According to transition-state theory on optB88-vdW//r2SCAN+rVV10, the reaction OH* + BuPO3H2 → O2P(OH)Bu* + H2O (BuPO3H2 = butylphosphonic acid) on a-SiO2 with a surface OH coverage of 4.1 per nm² (surface cell area 1.45 nm², p = 10 Pa) (remark: r2SCAN+rVV10 missed its lab check on sticking probabilities; one patch of a glass that a learned potential made; the slab has a lower form) has a common logarithm of the net per-site reaction rate in s⁻¹ at 150 °C, competition from other reactions ignored of -0.2, a common logarithm of the net per-site reaction rate in s⁻¹ at 250 °C, competition from other reactions ignored of 1.5, a common logarithm of the net per-site reaction rate in s⁻¹ at 350 °C, competition from other reactions ignored of 0.7 and a common logarithm of the net per-site reaction rate in s⁻¹ at 450 °C, competition from other reactions ignored of 0.0.